DFT results

- amorphous InGaZnO4 of low density (5.53 g/cm³), O atom (bonded to 1 Ga and 2 Zn at 1.80 to 1.94 Å), defect-free, quenched sample 6: LAK on r²SCAN geometries (remark: such values missed their lab check; a learned potential made the glass) ¹⁷O quadrupole coupling constant (C_Q) 4.97 MHz
- fluorinated monoclinic ZrO2(-111), with 18.0 F per nm², etch step *ZrF5 + HF(g) → *ZrF5-F + H (on 1 O) (HF splitting its H-F bond), 1.33 nm² cell: HSE06-D3(BJ)//r²SCAN+rVV10 (remark: not checked against measurements; a lower path may exist; a surface atom is also pulled from its site; the surface is metastable, as it has a lower form) E(TS) − E(adsorbed reactants) 1.63 eV, transition-state energy relative to the separated reactants 0.96 eV, reverse barrier height 0.32 eV
- Si(100)-(2×1) with two Cl atoms per dimer, one at each end, N atom (in C4H12N2Sn; bonded to 2 C and Sn; N-C 1.45 Å, N-Sn 2.02 Å) of reacted Sn(NMe2)4 (split into C4H12Cl2N2Sn (with Cl2 from the slab, with no bond to the surface) and 2 × C2H6N (on Si)), coverage 0.85 × 10¹⁴ cm⁻²: PBEsol ΔSCF on r²SCAN+rVV10 geometries (remark: its lab check passed, but had no case like this; other products may be lower) N 1s binding energy (referenced to the vacuum level of the adsorbate-free surface, calibrated to one measured line) 403.48 eV
- hydroxylated monoclinic HfO2(-111), with 2.3 terminal OH and 2.3 bridging OH per nm², surface O atom (bonded to H and 2 Hf; 0.3 Å below the adsorbate-free surface's top heavy atom) beside intact adsorbed NMe3, coverage 0.76 per nm²: PBEsol ΔSCF on r²SCAN+rVV10 geometries (remark: its lab check passed, but had no case like this) O 1s binding energy (referenced to the vacuum level of the adsorbate-free surface, calibrated to one measured line) 536.40 eV, O 1s CLS relative to the substrate component 1.06 eV